Calculated properties

* TiVSi4 (Amm2): DFT-PBEsol density of states within about 0.2 eV of the Fermi level 0.514 states/eV per atom
* ordered Ba0.5Ca0.5Si2 (P2/m), +2% uniaxial deformation along [010]: DFT-PBEsol density of states within about 0.2 eV of the Fermi level 0.213 states/eV per atom
* NiSe, two-dimensional (2D) nanosheet, both in-plane lattice constants changed by +4%: DFT (r2SCAN) density of states within about 0.2 eV of the Fermi level 1.021 states/eV per atom
* L10 CuNi (P4/mmm), ε_biax = -0.8% in the (001) plane: DFT-PBEsol (remark: doubtful) density of states within about 0.2 eV of the Fermi level 1.113 states/eV per atom
* V2ScN2I (P-6m2): TPSS density of states within about 0.2 eV of the Fermi level 0.743 states/eV per atom, spin polarisation near the Fermi level 3.67 %, largest spin moment on one atom 0.620 μB
* Hg2CaSb2 (I4/mmm): PBE+D3(BJ) density of states within about 0.2 eV of the Fermi level 0.441 states/eV per atom
* B2 AuMg: DFT (r2SCAN) density of states within about 0.2 eV of the Fermi level 0.258 states/eV per atom, mean Fermi velocity 13.66 10⁵ m/s, shear modulus (Hill average) 33.67 GPa, Young's modulus (Hill average) 90.13 GPa, elastic constant C11 113.4 GPa, elastic constant C12 82.80 GPa
* MnCr3Se4 (P2/m), +3.6% strain along [100], no Poisson relaxation: RPBE density of states within about 0.2 eV of the Fermi level 0.767 states/eV per atom, spin polarisation near the Fermi level -19.99 %, largest spin moment on one atom 3.857 μB
* Hg3Sr3As2P (P-6), constrained to the Ca3Hg3As2P lattice: PBE+SOC density of states within about 0.2 eV of the Fermi level 0.367 states/eV per atom
* ordered Hg0.5Zn0.5S (R-3m): DFT (LDA) density of states within about 0.2 eV of the Fermi level 0.309 states/eV per atom, mean Fermi velocity 4.778 10⁵ m/s
* VBiTe3, two-dimensional (2D) nanosheet: DFT-PBE density of states within about 0.2 eV of the Fermi level 0.537 states/eV per atom, spin polarisation near the Fermi level 99.71 %, largest spin moment on one atom 2.059 μB
* HfVSe4, sheet: DFT-PBE density of states within about 0.2 eV of the Fermi level 0.424 states/eV per atom, spin polarisation near the Fermi level 75.03 %, largest spin moment on one atom 1.209 μB